Simulation summary

Q: What does DFT (PBEsol) give for LaYCo2 (Amm2)?
A: The cell volume per atom is 20.1 A^3/atom.

Q: What does HSE06 hybrid DFT give for a neutral manganese vacancy in MnGa2O4 (manganese gallate) (I-4, No. 82) (35 atoms per supercell) (remark: doubtful)?
A: The calculated largest eigenvalue gap in the neighborhood of the Fermi level is 1.806 eV.

Task: estimate the HSE06 hybrid DFT result for a (001) film of Ir2NiGe4 (about 11 Å thick (on the ordered crystal's own axes)).
Answer: D(E) averaged from about 0.2 eV below to about 0.2 eV above EF 0.358 states/eV per atom

Q: What does r2SCAN meta-GGA give for the (10-10) surface of Ti3Pd4In2 (P-3m1) (3.8 Å film)?
A: The D(E) averaged from about 0.2 eV below to about 0.2 eV above EF is 0.654 states/eV per atom, the spin polarisation near the Fermi level is 9.53 % and the maximum spin magnetic moment on a single atom is 1.047 Bohr magnetons.